DFT (r2SCAN) predicts that Ir1 Sn5 Sr1 [P4/mmm] has an absolute value of eQV_zz/h at the iridium nucleus of 127 MHz and a highest ν_NQR(Ir) of 63.3 MHz.

DFT (r2SCAN) predicts that Co2 Hf2 Pt1 [P4/mbm] has a Hf quadrupolar asymmetry parameter ηQ of 0.42 and a Co quadrupolar asymmetry parameter ηQ of 0.00.

r2SCAN with spin–orbit coupling gives LiCrGeO4 [Imma] a magnetocrystalline anisotropy energy per unit volume of 0.067 MJ/m³ and a magnetic anisotropy energy (MAE) of 0.029 meV per magnetic atom.

DFT (r2SCAN) gives YPd5Au2 [I4/mmm] an Au-site Vzz of -0.62 ×10²¹ V/m², an Au quadrupolar asymmetry parameter ηQ of 0.00, an absolute value of eQV_zz/h at the gold nucleus of 8.20 MHz and a highest ν_NQR(Au) of 4.10 MHz.